At the transition-state theory on RPBE//r2SCAN+rVV10 level, the etch step (*Si)2(*SiF)Si• + CH3Cl(g) → (*Si)2(*SiF)SiCl + CH3(g) (the dangling bond taking Cl from CH3Cl) on Si(100)-(2×1):F with one F per dimer atom (A_cell = 1.18 nm²) (remark: r2SCAN+rVV10 missed its lab check on barriers; semilocal DFT tends to lower or remove radicals' barriers) shows a log₁₀ of the barrier-crossing rate (s⁻¹ per free site) from the gas phase at 25 °C and 1 Torr of -1.7, a log₁₀ of the barrier-crossing rate (s⁻¹ per free site) from the gas phase at 250 °C and 1 Torr of 0.6 and a log₁₀ of the barrier-crossing rate (s⁻¹ per free site) from the gas phase at 600 °C and 1 Torr of 2.0. According to transition-state theory on HSE06-D3(BJ)//r2SCAN+rVV10 with a CCSD(T) cluster correction, the etch step (*O)3SiF + PF3(g) → (*O)2SiF2 + *OPF2 (PF3 breaking the Si-O back bond) on α-cristobalite SiO2(101) with 4.9 single silanols per nm² (1.63 nm² cell) (remark: r2SCAN+rVV10 missed its lab check on barriers) has a log₁₀ of the barrier-crossing rate (s⁻¹ per free site) from the gas phase at 25 °C and 1 Torr of -34.3, a log₁₀ of the barrier-crossing rate (s⁻¹ per free site) from the gas phase at 250 °C and 1 Torr of -19.1, a log₁₀ of the barrier-crossing rate (s⁻¹ per free site) from the gas phase at 600 °C and 1 Torr of -10.8, a log10 of the rate constant in s⁻¹ for reaction from the adsorbed state at 25 °C of -27.8, a log10 of the rate constant in s⁻¹ for reaction from the adsorbed state at 250 °C of -11.0 and a log10 of the rate constant in s⁻¹ for reaction from the adsorbed state at 600 °C of -2.0. According to transition-state theory on rev-vdW-DF2//r2SCAN+rVV10, the ligand transfer F* + AlCl(CH3)2 → Cl* + AlF(CH3)2, which hands Cl to a top Hf atom (originally bonded to 5 F and 3 O) on fluorinated monoclinic HfO2(-111), with 18.3 F per nm² (1.31 nm² cell) (remark: r2SCAN+rVV10 missed its lab check on barriers; a lower path may exist; the products lie above the transition state; the starting site has a lower form; the surface is metastable, as it has a lower form) has a log10 r (r in s⁻¹ per free site) from the gas phase at 1 Torr, 150 °C of 3.0, a log10 r (r in s⁻¹ per free site) from the gas phase at 1 Torr, 250 °C of 2.2, a log10 r (r in s⁻¹ per free site) from the gas phase at 1 Torr, 350 °C of 1.8, a log10 of the rate constant (s⁻¹) from the adsorbed state at 150 °C of 3.5, a log10 of the rate constant (s⁻¹) from the adsorbed state at 250 °C of 5.2 and a log10 of the rate constant (s⁻¹) from the adsorbed state at 350 °C of 6.3. At the transition-state theory on HSE06-D3(BJ)//r2SCAN+rVV10 level, the reaction SiH4(g) → SiH3* + H* (dissociative adsorption) at neighbouring atoms of two dimers in one row (bare Ge and bare Ge) on clean Si(001)-2×1 (2.36 nm² cell) (remark: r2SCAN+rVV10 missed its lab check on barriers; a state with two lone dangling bonds may have a lower, spin-polarized form) shows a log10 r (r in s⁻¹ per free site), from the gas phase at 1 Torr and 400 °C of 1.4, a log10 r (r in s⁻¹ per free site), from the gas phase at 1 Torr and 600 °C of 1.8, a log10 r (r in s⁻¹ per free site), from the gas phase at 1 Torr and 800 °C of 2.1, a log10 r (r in s⁻¹ per free site), from the gas phase at 1 Torr and 1000 °C of 2.4, a log10 of the rate constant in s⁻¹ from the adsorbed state at 400 °C of 7.3 and a log10 of the rate constant in s⁻¹ from the adsorbed state at 600 °C of 8.4. At the transition-state theory on rev-vdW-DF2//r2SCAN+rVV10 level, the etch step (*N)2(*NH)SiCl + H2O(g) → (*N)2(*NH)Si(OH) + HCl(g) (H2O replacing Cl) on Cl/NH-terminated β-Si3N4(0001) (6.0 Cl/nm², 6.0 NH/nm²) (A_cell = 1.50 nm²) (remark: r2SCAN+rVV10 missed its lab check on barriers) shows a log₁₀ of the barrier-crossing rate (s⁻¹ per free site) from the gas phase at 25 °C and 1 Torr of -17.9, a log₁₀ of the barrier-crossing rate (s⁻¹ per free site) from the gas phase at 250 °C and 1 Torr of -9.5, a log₁₀ of the barrier-crossing rate (s⁻¹ per free site) from the gas phase at 600 °C and 1 Torr of -5.0 and a log10 of the rate constant in s⁻¹ for reaction from the adsorbed state at 25 °C of -11.4. At the transition-state theory on HSE06-D3(BJ)//r2SCAN+rVV10 with a CCSD(T) cluster correction level, the reaction AsH3(g) + H* → AsH2* + H2(g) (exchange with a surface group; the two bonds swap partners) at a surface Ge atom on H-covered Ge(111) (1.25 nm² cell) (remark: not checked against measurements) shows a log10 r (r in s⁻¹ per free site), from the gas phase at 1 Torr and 300 °C of -13.3, a log10 r (r in s⁻¹ per free site), from the gas phase at 1 Torr and 400 °C of -10.9, a log10 r (r in s⁻¹ per free site), from the gas phase at 1 Torr and 500 °C of -9.0, a log10 of the rate constant in s⁻¹ from the adsorbed state at 300 °C of -5.6 and a log10 of the rate constant in s⁻¹ from the adsorbed state at 400 °C of -3.0. According to transition-state theory on r2SCAN+rVV10, the reaction Si2H6(g) → Si2H5* + H* (dissociative adsorption; Si2H5 goes to the C atom and H to the Si atom) at the two atoms of one dimer (bare Si and bare C) on 2×1-reconstructed clean Si(001) (in-plane supercell area 2.36 nm²) (remark: this method missed its lab check on barriers) has a log10 r (r in s⁻¹ per free site), from the gas phase at 1 Torr and 400 °C of 3.9, a log10 r (r in s⁻¹ per free site), from the gas phase at 1 Torr and 600 °C of 3.4, a log10 r (r in s⁻¹ per free site), from the gas phase at 1 Torr and 800 °C of 3.2, a log10 r (r in s⁻¹ per free site), from the gas phase at 1 Torr and 1000 °C of 3.1, a log10 of the rate constant in s⁻¹ from the adsorbed state at 400 °C of 11.5 and a log10 of the rate constant in s⁻¹ from the adsorbed state at 600 °C of 11.6. According to transition-state theory on HSE06-D3(BJ)//r2SCAN+rVV10, the reaction N-AlMe(OiPr)* + H → N-AlMe* + iPrOH (ligand's removal by a hydrogen atom; following N-H* + AlMe2(OiPr) → N-AlMe(OiPr)* + CH4; the grafted Al is bonded to one N and one NH2 of the surface) on AlN(10-10) with NH2 on every surface Al and H on every surface N, one per atom (in-plane supercell area 0.93 nm²) (remark: not checked against measurements; the products lie above the transition state) has a log10 r (r in s⁻¹ per free site), from the gas phase at 1 Torr and 100 °C of -3.5, a log10 r (r in s⁻¹ per free site), from the gas phase at 1 Torr and 200 °C of -1.8, a log10 r (r in s⁻¹ per free site), from the gas phase at 1 Torr and 300 °C of -0.7 and a log10 r (r in s⁻¹ per free site), from the gas phase at 1 Torr and 400 °C of 0.1. At the transition-state theory on HSE06-D3(BJ)//r2SCAN+rVV10 level, the reaction SiH4(g) → SiH3* + H* (dissociative adsorption) at the two atoms of one dimer (bare Ge and bare Ge) on clean Si0.75Ge0.25(001)-(2×1) strained to Si (−1.0%) (in-plane supercell area 2.36 nm²) (remark: r2SCAN+rVV10 missed its lab check on barriers; one random arrangement of the alloy) shows a log10 r (r in s⁻¹ per free site), from the gas phase at 1 Torr and 400 °C of 1.5, a log10 r (r in s⁻¹ per free site), from the gas phase at 1 Torr and 600 °C of 2.0, a log10 r (r in s⁻¹ per free site), from the gas phase at 1 Torr and 800 °C of 2.3, a log10 r (r in s⁻¹ per free site), from the gas phase at 1 Torr and 1000 °C of 2.6, a log10 of the rate constant in s⁻¹ from the adsorbed state at 400 °C of 7.3 and a log10 of the rate constant in s⁻¹ from the adsorbed state at 600 °C of 8.5.